DFT results

With transition-state theory on rev-vdW-DF2//r2SCAN+rVV10, we obtain for the reaction C3H7Cl2Si* + H2 → C3H8Cl2Si + H* at a full inhibitor layer of trichloro(propyl)silane (bound by Si(nPr)Cl3 + H* → SiC3H7Cl2* + HCl; 2.6 per nm²) on amorphous Si3N4 with 4.3 NH2 and 4.3 NH per nm² (1.16 nm² cell, gas at 10 Pa) (remark: r2SCAN+rVV10 missed its lab check on layers' densities and losses; a higher saddle may lie on the way; its edge-sharing tetrahedra may be unusually reactive; one patch of a glass that a learned potential made; the slab has a lower form) a Arrhenius activation energy of the reaction from the adsorbed state (250 °C) of 1.97 eV, a log10 of the rate constant of the reaction from the adsorbed state in s⁻¹ (250 °C) of -9.0, a log10 of the reverse rate constant in s⁻¹ (250 °C) of -0.3 and a log10 of the reaction probability per collision (250 °C) of -22.0.
With ωB97M-V/SMD//B3LYP-D4, we obtain for the aqueous cleavage of the Si-N bond of Si(OH)3-NHSiH3 (a cluster model of silicon nitride) by water (helped by acetic acid) (extra explicit waters: 3, etchant: 1 M, mechanism: associative) (remark: this method missed its lab check; the change with temperature is unreliable; ωB97M-V's Si-N barriers are far below those from measured etch rates) a Gibbs energy barrier at 80 °C (largest rise from the reactants or any minimum reached first) of 57.8 kJ/mol and a log10 of the Eyring rate per bond in s⁻¹ (80 °C, 1 mol/L of etchant) of 4.3.
With LAK on r2SCAN geometries, we obtain for an O atom (bonded to 2 In and 2 Zn; 3.20 Å from the defect) at interstitial H (charge -1; as a hydroxyl; nearest metals Zn at 2.5 Å, In at 2.6 Å, Zn at 2.6 Å, In at 3.0 Å and Zn at 3.0 Å) in low-density amorphous structure of InGaZnO4 at 4.75 grams per cubic centimetre (remark: such values missed their lab check; a learned potential made the glass; it may ionize in a larger cell; metals trap two of the electrons, and in HSE06 such forms are almost never as stable as charge +1) a quadrupole coupling C_Q of ¹⁷O of 2.76 MHz.
With B2GP-PLYP-D3(BJ)//ωB97X-D3(BJ), we obtain for gaseous CuO (name: copper monoxide) (remark: not checked against measurements; lacks the spin-orbit correction) a vertical electron affinity of 1.88 eV.
Calculations on TiCpCl2 adsorbed on Si-terminated C54-TiSi2(111) precovered with 18.4 Si per nm² (1.36 nm² cell) with rev-vdW-DF2 (remark: the surface itself rearranges; the layer rearranges into a lower form than its reference; an adsorbed state may be short-lived; the layer is metastable) yield a shortest bond from adsorbate Ti to surface Si of 2.61 Å, a longest Ti-C bond length within the adsorbate of 2.40 Å, a longest C-C bond length within the adsorbate of 1.43 Å and a longest Ti-Cl bond length within the adsorbate of 2.32 Å.
With r2SCAN on r2SCAN+rVV10 geometries, we obtain for a C atom (in C4H10NSi; bonded to 2 H, N and C; one of 2 alike) of reacted SiH3(NEt2) (split into C4H10NSi (on Ir) and 3 × H (on Ir)) on bare Ir(111) (coverage 0.98 per nm²) (remark: other products may be lower) a Bader charge of C (ground state) of 0.35 e and a range of the initial-state C 1s shifts over the like atoms (highest less lowest) of 0.10 eV.
Calculations on an ordered monolayer of the thiol C8H18S (R-SH → RS* + ½ H2, R = octyl) on pristine Cu(100) (1-molecule cell, 3.94 molecules/nm²) with rev-vdW-DF2 (remark: this kind of calculation missed its lab check; without the metal adatoms that real thiolates bind) yield a monolayer thickness (from the uncoated surface's top atom to the molecules', not counting H) of 8.8 Å.
With RPBE at r2SCAN's lattice, we obtain for interstitial B in 4H-SiC in P63mc (4H polytype, charge +1, C3v symmetry, local vibrational mode: the 2nd highest of 2, mostly of atoms other than the defect's B, in a phonon gap) (remark: its lab check passed, but had no case like this) a harmonic wavenumber of 655 cm-1.
Calculations on Mg-Ge co-doped wurtzite AlN with 4.17% Mg and 4.17% Ge on the cation sites (fully relaxed Al44Mg2Ge2N48 supercell, one special quasi-random structure) with HSE06 (remark: not checked against measurements) yield a lattice constant a of 3.115 Å and a lattice constant c of 4.986 Å.
Calculations on Si–C bond cleavage by aqueous OH⁻ in the low-k organosilicate cluster model Si(OH)3-CH3 (extra explicit waters: 3, etchant: 1 M, mechanism: associative) with ωB97M-V/SMD//B3LYP-D4 (remark: this method missed its lab check; the change with temperature is unreliable) yield a Gibbs energy barrier at 80 °C (largest rise from the reactants or any minimum reached first) of 134.5 kJ/mol and a log10 of the Eyring rate per bond in s⁻¹ (80 °C, 1 mol/L of etchant) of -7.0.
With r2SCAN ΔSCF on r2SCAN+rVV10 geometries, we obtain for a Zr atom (in C6H18N3Zr; bonded to 3 N, and to 2 O of the surface) of the adsorbed product of the step O-H* + Zr(NMe2)4 → O-Zr(NMe2)3* + HNMe2 on hydroxylated monoclinic ZrO2(-111) surface (4.5 bridging OH/nm²) (θ = 0.75 nm⁻²) (remark: its lab check passed, but had no case like this; the product may have lower forms; less sure for a transition metal in a compound) a core-level Zr 3d5/2 binding-energy shift (relative to the substrate's own line) of -0.85 eV, an initial-state part of the Zr 3d5/2 shift (relative to the substrate's own line) of -0.84 eV and a final-state (screening) part of the Zr 3d5/2 shift (relative to the substrate's own line) of -0.01 eV.
With B2GP-PLYP-D3(BJ)//ωB97X-D3(BJ), we obtain for cleavage of the GaCl–PH3 bond in gas-phase GaCl(PH3) (remark: not checked against measurements) a bond dissociation energy at 0 K of 0.17 eV.
With HSE06 (partly with r2SCAN force constants) + T-matrix and Boltzmann transport, we obtain for C(Ga) in zinc blende GaP in F-43m (off-centre C configuration, q = -1, n_def = 1 × 10^20 cm^-3, phonon–electron scattering omitted) (remark: the same calculation in r2SCAN missed its lab check on dopants that give free carriers; the defect's scattering is probably a little low; from a small supercell, whose images affect the defect strongly) a mean phonon-defect scattering rate (0.5 THz) of 0.020 ns⁻¹, a mean phonon-defect scattering rate (1 THz) of 0.37 ns⁻¹, a mean phonon-defect scattering rate (1.5 THz) of 2.7 ns⁻¹, a mean phonon-defect scattering rate (2 THz) of 17 ns⁻¹ and a mean phonon-defect scattering rate (3 THz) of 60 ns⁻¹.
Calculations on hydrogen interstitial close to the amorphous Al2O3/amorphous InGa3Zn2O8 interface (z = 5.7 Å into a-Al2O3 (z = 0 at interface 2), nearest bonded atoms 1 O at q = +1 and 2 Al at q = -1) with HSE06 (remark: one site in one model; one charge is only metastable; this method missed its lab check; includes rebonding) yield a mass-weighted displacement ΔQ between the charge states (+1/0) of 5.4 amu^½ Å.
Calculations on Va(O)-Cl(O) in Cu2O in Pn-3m (charge +1, atom: O with 4 Cu at 1.83 to 1.85 Å, 3.6 Å from the defect) with r2SCAN ΔSCF (remark: such values missed their lab check) yield a core-level O 1s binding-energy shift (relative to the perfect crystal) of 0.53 eV, an initial-state part of the O 1s shift (relative to the perfect crystal) of 0.52 eV and a final-state (screening) part of the O 1s shift (relative to the perfect crystal) of 0.01 eV.
Calculations on the reaction EtI → I* + C2H5* (EtI = iodoethane) on a-Al2O3 with an OH site density of 7.2 sites/nm² (A = 1.11 nm² per cell) with r2SCAN+rVV10 (remark: this method missed its lab check on barriers; one patch of a glass that a learned potential made; other bonds change too; the slab has a lower form) yield an activation barrier (from the adsorbed state) of 1.30 eV and a transition-state energy (relative to the separated reactants) of 0.64 eV.
Calculations on the reaction Mo(cyclo[C(CHCH3)CHCHCHCHCH])(PhEt)* → Mo(PhEt)* + cyclo[C(CHCH3)CHCHCHCHCH]* on Mo(321) (PhEt: ethylbenzene) with optB88-vdW//rev-vdW-DF2 (remark: the same calculation in rev-vdW-DF2 missed its lab check; close to its periodic image, so may depend on the cell's size; only an estimate, as no saddle converged) yield an activation barrier from the adsorbed reactant of 1.79 eV.
Calculations on the gas-phase oxidative addition Ru(C2H5)Cp(CO) + H2 → RuH2(C2H5)Cp(CO) with PBE0-D3(BJ)//ωB97X-D3(BJ) (remark: the same calculation in ωB97M-V missed its lab check on activation energies; part of the path wasn't followed, so the barrier may be higher; a lower saddle may exist; one step's saddle wasn't found in DFT) yield a transition-state enthalpy at 298 K (relative to the separated reactants, singlet path, step 1 of 2) of 58.1 kJ/mol.
With HSE06, we obtain for a +2 charged peroxide defect (self-trapped holes) in amorphous indium gallium zinc oxide (In:Ga:Zn = 4:2:3) (on atoms within a few Å of an O site at the VBM, initial bond lengths O–In 2.10, 2.11, 2.17 Å and O–Zn 2.34 Å) (remark: a learned potential made the glass; not checked against measurements, and a related check on crystals missed; one site in one model) a transition level below conduction band (+2/0) of 1.53 eV and a transition level above valence band (+2/0) of 0.83 eV.
With HSE06-D3(BJ)//r2SCAN+rVV10, we obtain for the reaction Hf* + 4 F* + 3 HBr(g) → Hf vacancy + HfFBr3(g) + 3 HF(g) at a top Hf atom (originally bonded to already come out onto the surface, 6.3 Å from its site, and has 6 F) on fluorinated monoclinic HfO2(-111), with 18.3 F per nm² (in a rebuilt form of the surface, 1.31 nm² cell) (remark: r2SCAN+rVV10 missed its lab check on which materials etch; the surface has many rebuilt forms, and lower ones may exist; the surface is metastable, as it has a lower form) an overall reaction energy per atom removed of 2.96 eV.
With r2SCAN + Landauer transport, we obtain for Mn substituting for Ru at the Σ3 (112)[1-10] symmetric tilt grain boundary in CsCl-type RuAl (4.59 solute atoms per nm²) (remark: this method missed its lab check on pure metals' clean boundaries; the solute changed the boundary's structure; what a magnetic solute adds depends strongly on the functional; may not be converged) a specific resistance added to the clean boundary's of 0.894 fΩ m², a specific resistance of 1.55 fΩ m², a mean electron reflection probability of 67.9 % and a Landauer conductance per area of 0.4384 ×10¹⁵ S/m².
Calculations on a surface O atom (bonded to Si, and to Si of the adsorbate; level with the adsorbate-free surface's top heavy atom) beside the adsorbed product of the step O-H* + SiMe2(NMe2)2 → O-SiMe2(NMe2)* + HNMe2 on α-cristobalite SiO2(101) with 4.9 single silanols per nm² (coverage 0.61 per nm²) with PBEsol ΔSCF on r2SCAN+rVV10 geometries (remark: its lab check passed, but had no case like this; the product may have lower forms) yield a core-level O 1s binding energy (from the vacuum level of the adsorbate-free surface, calibrated to one measured line) of 537.68 eV and a core-level O 1s binding-energy shift (relative to the substrate's own line) of -0.26 eV.
With optB86b-vdW, we obtain for an antiparallel bilayer of boron phosphide on WS2 in AbA Cb stacking (site letters run upward, cations lowercase and anions uppercase, layers constrained to equal in-plane lattice constants) (remark: not checked against measurements; sensitive to the choice of valence shells) an energy relative to AbA Ba stacking of -27.61 meV per unit cell and an interlayer spacing between the facing atomic planes of 3.289 Å.
Calculations on the reaction O-H* + Hf(MeCp)2Me(OMe) → O-Hf(MeCp)2Me* + MeOH (Hf(MeCp)2Me(OMe) = methoxo(methyl)bis(methylcyclopentadienyl)hafnium) at a full inhibitor layer of (dimethylamino)trimethylsilane (bound by SiMe3(NMe2) + H* → SiC3H9* + C2H7N; 2.5 per nm²) on a-HfO2 with an OH site density of 6.7 sites/nm² (A = 1.19 nm² per cell) with optB88-vdW//r2SCAN+rVV10 (remark: not checked against measurements; a surface atom is drawn up, over an unknown barrier; an unconfirmed saddle; one patch of a glass that a learned potential made) yield a transition-state energy (relative to the separated reactants) of 1.13 eV, an activation barrier (from the adsorbed state) of 2.22 eV and a shift of the transition-state energy by the inhibitor (inhibited less uninhibited surface, each at its best site) of 1.90 eV.
With r2SCAN ΔSCF on r2SCAN+rVV10 geometries, we obtain for a B atom (in BF2; bonded to 2 F, and to Si of the surface) of reacted BF3 (split into BF2 (on Si) and F (on Si)) on pristine NiSi(010) in the Pnma setting with b as the smallest lattice parameter (θ = 0.89 nm⁻²) (remark: not checked against measurements; the thin slab distorts; the surface is metastable, as it has a lower form; other products may be lower) a core-level B 1s binding-energy shift (relative to B bonded to 3 F in gaseous BF3, after adding the adsorbate-free surface's work function) of -6.50 eV, an initial-state part of the B 1s shift (relative to B bonded to 3 F in gaseous BF3, after adding the adsorbate-free surface's work function) of -1.62 eV and a final-state (screening) part of the B 1s shift (relative to B bonded to 3 F in gaseous BF3, after adding the adsorbate-free surface's work function) of -4.88 eV.
Calculations on gaseous SiHCl2Br⁻ (doublet, anion of: bromodichlorosilane) with ωB97X-D3(BJ) yield a zero-point energy of 0.324 eV, a lowest harmonic wavenumber of 92 cm-1 and a highest harmonic wavenumber of 2192 cm-1.
Calculations on polar orthorhombic (Pca21) ZrO2 with Ni on 9.38% of the cation sites and compensating vacancies on 4.69% of the O sites (stress-free, single Zr29Ni3O61 special quasirandom structure, lowest-barrier path found without constraints for polarization reversal in 32 formula units) with r2SCAN+rVV10 yield a volume per cation site (at the transition state) of 33.51 Å³ and a calculated band gap (at the transition state) of 2.20 eV.
Calculations on a metal with a share of the trapped electrons at an O vacancy holding one H (charge -1; with two electrons trapped on metals) in amorphous In-Ga-Zn oxide (In:Ga:Zn = 3:1:2) with HSE06 on r2SCAN geometries (remark: such values missed their lab check, which had only other elements; a learned potential made the glass; most sites may ionize in a larger cell; some sites include a lasting rearrangement of the glass; most sites are probably less stable than at charge +1) yield a size of the quadrupole coupling C_Q of ¹¹⁵In (mean over the 4 sites where it's bonded to 5 O) of 240 MHz.
Calculations on the interstitial O2 molecule in Ga2O3 (amorphous) with HSE06 (remark: a learned potential made the glass; not checked against measurements, and a related check on crystals missed) yield a standard deviation over sites beside voids of the effective correlation energy U of 0.62 eV.
With r2SCAN, we obtain for amorphous Nb2O5 with one added Ru atom (most stable site in each amorphous cell, cell-averaged) (remark: not checked against measurements; a learned potential made the glass; an electronic state is unsure) a transition level above valence band (+3/+2) of 1.76 eV.
With r2SCAN ΔSCF on r2SCAN+rVV10 geometries, we obtain for a Si atom (in C6H19N2Si, which has no bond to the surface; bonded to 2 N and 2 C) of reacted SiMe2(NMe2)2 (turned into C6H19N2Si (with H from the slab, with no bond to the surface)) on fully oxygen-covered TiN(111), with the O adatoms extending the N sublattice and a third of them carrying H (θ = 1.08 nm⁻²) (remark: its lab check passed, but had no case like this; an idealized termination; other products may be lower; the hole is probably overscreened in this small cell; a charge-transfer final state, so the main line may lie higher) a core-level Si 2p3/2 binding energy (from the Fermi level, calibrated to one measured line) of 103.38 eV.
Calculations on the gas-phase reaction Ni(tfac)2 → Ni(tfac) + tfac (tfac: trifluoroacetylacetonato) with a collision-limit estimate on ωB97M-V//PBE0-D3(BJ) (remark: not checked against measurements; spin-contaminated; a ground state's spin is unsure) yield a log10 of an upper bound on the high-pressure rate constant in s⁻¹ (200 °C) of -18.3, a log10 of an upper bound on the high-pressure rate constant in s⁻¹ (300 °C) of -11.2 and a log10 of an upper bound on the high-pressure rate constant in s⁻¹ (400 °C) of -6.2.